compound	symmetry	system	method	fractional contribution of the defect's hydrogen atom to the kinetic energy of the mode
ordered Hf0.5Zr0.5O2	#7	vacancy–H complex (V_{O}–H_{i}), polar orthorhombic phase, Hf and Zr in alternate (001) planes, charge -2, at a 3-fold site of O, C1 symmetry, local vibrational mode: the 2nd highest of 2	r2SCAN	0.98